HSE06 (relaxed in HSE06) predicts that oxygen interstitial defect in a-In-Zn-O, In/Zn = 5/1 (site whose relaxed q = 0 state is a peroxy group, bonds in Å: first O to Zn 1.95 and In 2.36, second O to Zn 2.12 and In 2.15) (remark: a learned potential made the glass; not checked against measurements, and a related check on crystals missed; one site in one model; includes a lasting rearrangement of the glass) has an E_CBM - E(0/-) of -0.08 eV, an E_CBM - E(-/2-) of 0.98 eV and an E(-/2-) - E_VBM of 1.00 eV.
LAK on r2SCAN geometries predicts that an O atom (neighbours In at 2.06 Å (which has 5 O), In at 2.08 Å (5 O), In at 2.08 Å (5 O); 2.52 Å from the defect) at an O vacancy (charge +2; the missing O was bonded to 4 In; nearest metals In at 2.4 Å, In at 2.4 Å, In at 2.4 Å, In at 2.5 Å and In at 3.1 Å) in amorphous In2O3 (remark: such values missed their lab check; a learned potential made the glass) has a ¹⁷O quadrupole coupling C_Q (eQV_zz/h) of 3.57 MHz and an asymmetry parameter η of the electric field gradient tensor of 0.54.
DFT-HSE06 predicts that wurtzite ZnO in which Li replaces 4.17% of the cations and 2.08% of the O sites are left vacant for charge compensation (σ = 0, monodomain, single SQS configuration, Zn46Li2O47) (remark: not checked against measurements) has an elastic stiffness C11 of 197 GPa, an elastic stiffness C12 of 111 GPa, an elastic stiffness C13 of 96 GPa, an elastic stiffness C33 of 199 GPa and an elastic stiffness C44 of 40 GPa.
PBEsol on r2SCAN+rVV10 geometries gives a Ruddlesden-Popper Sr5Ti4O13 supercell (2 f.u.) in which Pb replaces 4 of the Sr atoms (minimum-energy arrangement found, unstressed, space group P-1, Ruddlesden-Popper parent axes a ≤ b) (remark: this method missed its lab check) a high-frequency dielectric constant along a of 6.74, a b-axis optical permittivity of 6.24 and an optical-frequency dielectric constant for E ∥ c of 6.60.
DFT-PBEsol gives the band of the Si-O stretch of O bonded to C and Si (mixed with the symmetric Si-C stretch of CH3 bonded to Si; one mode per cell) at the reacting site after the step O-H* + SiMe3(OEt) → O-SiMe2(OEt)* + CH4 on hydroxylated α-cristobalite SiO2(101) (single silanols, 4.9 OH/nm²) (cell covering 1.6 square nanometres) (remark: not checked against measurements; the product may have lower forms; rough, from few k-points) an IR intensity per cell summed over both in-plane directions of 50 km/mol.
DFT-PBEsol predicts that polar orthorhombic (Pca21) HfO2 with La on 6.25% of the cation sites and compensating vacancies on 1.56% of the O sites ((111) film at +3% biaxial strain, one quasi-random Hf30La2O63 cell, uniform polarization reversal with oxygen crossing the cation planes, through Pbcm) (remark: the same calculation in r2SCAN+rVV10 missed its lab check; real films switch at far lower fields) has an Ec,int from the path's maximum slope, forward direction of 19.7 MV/cm and an intrinsic coercive field for backward switching, from the steepest slope of the energy path of 18.7 MV/cm.
RPBE//r2SCAN+rVV10 predicts that the etch step *WCl2 + *Cl → WCl3(g) (the W is an adatom, and takes Cl from the terrace) on W(110) with 0.9 Cl/nm² on the terrace (simulation cell with a 1.13 nm² cross-section parallel to the surface) (remark: not checked against measurements; a higher saddle may lie on the way) has an Ea of 1.21 eV and a transition-state energy relative to the adsorbed products of 0.58 eV.
RPBE//rev-vdW-DF2 gives the reaction Ti(C6H6)2(g) + SiH3N(CH3)2(g) → TiSi(s) + 2 C6H6(g) + CH3NCH2(g) + 2 H2(g) (remark: this method missed its lab check, putting depositions too far uphill) a ΔEel for the reaction of -0.75 eV, a ΔrG at 200 °C, pi = 1 bar for every gas of -2.74 eV, a ΔrG at 300 °C, pi = 1 bar for every gas of -3.10 eV and a ΔrG at 400 °C, pi = 1 bar for every gas of -3.47 eV.